Crystal & System & Method & Remark & Enthalpy of mixing from the two-dimensional end members MoS$_2$ and MoSe$_2$ of the same structure type [meV/atom] \\
\hline
Mo$_3$Se$_5$S & 2D slab & Stillinger-Weber (force field) & doubtful: the cell and its end members may not have kept one structure & 5.779 \\
Mo$_2$Se$_3$S & 2D slab & HSE06 & doubtful: it includes the strain energy of another functional's geometry & 2.044 \\